{"compound": "CaAgCuSi2", "space_group": "I-4m2", "system": "at 3 GPa", "method": "hybrid DFT (HSE06)", "lowest zone-center optical phonon frequency (negative if imaginary) [cm-1]": 113.2}
{"compound": "Ti2BaN3", "space_group": "Immm", "method": "MACE-MPA-0 (machine-learned potential)", "lowest zone-center optical phonon frequency (negative if imaginary) [cm-1]": 103.0}
{"compound": "InTlFr2Cl6", "space_group": "Fm-3m", "method": "hybrid DFT (HSE06)", "lowest zone-center optical phonon frequency (negative if imaginary) [cm-1]": -28.09}
{"compound": "SnSeTe", "space_group": "P-3m1", "system": "-1.5% equibiaxial strain in (0001)", "method": "DFT-LDA", "remark": "doubtful: it relaxed to a cell whose proportions differ from the given one's by over 8%", "lowest zone-center optical phonon frequency (negative if imaginary) [cm-1]": 25.61}
{"compound": "Hf2TaTi3N6", "space_group": "R32", "method": "SevenNet-l3i5 (machine-learned potential)", "lowest zone-center optical phonon frequency (negative if imaginary) [cm-1]": 89.94}
{"compound": "GaHg2AgS4", "space_group": "I-42m", "method": "hybrid DFT (HSE06)", "lowest zone-center optical phonon frequency (negative if imaginary) [cm-1]": 30.49}
{"compound": "pyrochlore Ta2Ca2O7", "method": "DFT (r2SCAN)", "lowest zone-center optical phonon frequency (negative if imaginary) [cm-1]": 52.66, "relative permittivity ε_r (electronic contribution, averaged over directions)": 4.481, "directionally averaged long-wavelength refractive index": 2.117, "refractive index difference n_e − n_o": 0.000}
{"compound": "ordered Ta0.25Nb0.75Mo", "space_group": "Pmmm", "method": "PET-OMat-S (machine-learned potential)", "lowest zone-center optical phonon frequency (negative if imaginary) [cm-1]": 84.08}
{"compound": "Co2BaF6", "space_group": "P-31m", "system": "+2.4% strain applied along the [11-20] axis", "method": "DFT (r2SCAN)", "lowest zone-center optical phonon frequency (negative if imaginary) [cm-1]": 69.88}
{"compound": "AgAu4", "space_group": "I4/mmm", "method": "EAM (force field)", "lowest zone-center optical phonon frequency (negative if imaginary) [cm-1]": 45.30}
{"compound": "Fe3Mo3Pt2", "space_group": "R32", "method": "DFT (PBEsol)", "lowest zone-center optical phonon frequency (negative if imaginary) [cm-1]": 69.70}
{"compound": "In3AlNSb3", "space_group": "Amm2", "method": "PET-MAD-S 1.6 (machine-learned potential)", "lowest zone-center optical phonon frequency (negative if imaginary) [cm-1]": 34.58}
{"compound": "anti-ThCr2Si2-type BiLa2O2", "system": "+1.6% equibiaxial strain in (001)", "method": "SevenNet-l3i5 (machine-learned potential)", "lowest zone-center optical phonon frequency (negative if imaginary) [cm-1]": 49.92}
{"compound": "IrNbTaTi", "space_group": "F-43m", "system": "(001) plane strained biaxially by -1.5%, remaining dimensions unchanged", "method": "DFT (r2SCAN)", "lowest zone-center optical phonon frequency (negative if imaginary) [cm-1]": 163.0}
{"compound": "Mg3P2", "space_group": "P-3m1", "method": "BEEF-vdW", "lowest zone-center optical phonon frequency (negative if imaginary) [cm-1]": 134.7}
{"compound": "IrV3Zr2", "space_group": "R-3m", "method": "hybrid DFT (HSE06)", "lowest zone-center optical phonon frequency (negative if imaginary) [cm-1]": 155.1}
{"compound": "rock-salt NaBr", "system": "+1.12% [110]/[001] shear strain", "method": "DFT (PBEsol)", "lowest zone-center optical phonon frequency (negative if imaginary) [cm-1]": 137.3}
{"compound": "NbHfSi", "space_group": "Ima2", "method": "DFT (r2SCAN)", "lowest zone-center optical phonon frequency (negative if imaginary) [cm-1]": 123.5}
{"compound": "RhTlF6", "space_group": "R-3", "method": "DFT (PBEsol)", "lowest zone-center optical phonon frequency (negative if imaginary) [cm-1]": 120.3}
{"compound": "ordered Mg0.25Zn0.75O", "space_group": "R-3m", "method": "DFT (PBEsol)", "lowest zone-center optical phonon frequency (negative if imaginary) [cm-1]": 97.45, "isotropic average of the lattice thermal conductivity tensor at 300 K [W m⁻¹ K⁻¹]": 6.273, "300 K lattice thermal conductivity (LTC) transverse to the c axis [W m⁻¹ K⁻¹]": 6.875, "lattice thermal conductivity parallel to c (300 K) [W m⁻¹ K⁻¹]": 5.069, "isotropic average of the lattice thermal conductivity tensor at 300 K in the absence of isotopic disorder [W m⁻¹ K⁻¹]": 6.363}
{"compound": "15R-SiC", "system": "-0.8% equibiaxial strain in (11-20)", "method": "DFT (PBEsol)", "lowest zone-center optical phonon frequency (negative if imaginary) [cm-1]": 160.7}
{"compound": "Pt2Mo-type Ni2V", "space_group": "Immm", "method": "HSE12", "lowest zone-center optical phonon frequency (negative if imaginary) [cm-1]": 181.2}
{"compound": "Cd2MgHg2ZnS6", "space_group": "Cm", "system": "-2% biaxial strain in the (001) plane", "method": "DFT (r2SCAN)", "lowest zone-center optical phonon frequency (negative if imaginary) [cm-1]": 18.56}
{"compound": "PoSe2", "space_group": "C2/m", "method": "rVV10", "remark": "doubtful: it relaxed to a cell whose proportions differ from the given one's by over 8%", "lowest zone-center optical phonon frequency (negative if imaginary) [cm-1]": 25.30}
{"compound": "CaGe2O5", "space_group": "P-1", "system": "+1% equibiaxial strain in (100)", "method": "PET-OMat-S (machine-learned potential)", "lowest zone-center optical phonon frequency (negative if imaginary) [cm-1]": 87.32}
{"compound": "PtK2S2", "space_group": "Immm", "system": "+3% equibiaxial strain in (010)", "method": "DFT (r2SCAN)", "lowest zone-center optical phonon frequency (negative if imaginary) [cm-1]": 84.87, "relative permittivity ε_r (electronic contribution, averaged over directions)": 5.043, "directionally averaged long-wavelength refractive index": 2.246}
{"compound": "InGaAl3N5", "space_group": "R3m", "system": "+1.5% biaxial strain in the (0001) plane", "method": "DFT (r2SCAN)", "lowest zone-center optical phonon frequency (negative if imaginary) [cm-1]": 79.21, "isotropic average of the lattice thermal conductivity tensor at 300 K [W m⁻¹ K⁻¹]": 72.13, "300 K lattice thermal conductivity (LTC) transverse to the c axis [W m⁻¹ K⁻¹]": 94.29, "isotropic average of the lattice thermal conductivity tensor at 300 K in the absence of isotopic disorder [W m⁻¹ K⁻¹]": 73.91}
{"compound": "SnSe", "space_group": "I4/mmm", "system": "at a pressure of 2 GPa", "method": "r2SCAN+rVV10", "lowest zone-center optical phonon frequency (negative if imaginary) [cm-1]": 35.79}
{"compound": "orthorhombic CuTe", "method": "HSE06+D3(BJ)", "lowest zone-center optical phonon frequency (negative if imaginary) [cm-1]": 69.46}
{"compound": "Pb2SnSiO8", "space_group": "Immm", "method": "SevenNet-l3i5 (machine-learned potential)", "lowest zone-center optical phonon frequency (negative if imaginary) [cm-1]": 59.47}
{"compound": "Ti2NbC2", "space_group": "R-3m", "method": "DFT (PBEsol)", "lowest zone-center optical phonon frequency (negative if imaginary) [cm-1]": 161.3}
{"compound": "NbRh", "space_group": "P4/mmm", "method": "DFT-LDA", "lowest zone-center optical phonon frequency (negative if imaginary) [cm-1]": 161.7}